Calculated properties

At the LAK on r2SCAN geometries level, an O atom (bonded to 2 In and 1 Ga; 3.25 Å from the defect) at an O vacancy (charge 0; the missing O was bonded to 1 In and 2 Zn; nearest metals In at 2.0 Å, Zn at 2.2 Å, Zn at 2.6 Å, Ga at 3.1 Å and Ga at 3.3 Å) in amorphous InGaZnO4 of low density (4.75 g/cm³) (remark: such values missed their lab check; a learned potential made the glass; includes a lasting rearrangement of the glass; the sign means little, as η is near 1) shows a ¹⁷O QCC (C_Q) of 3.27 MHz.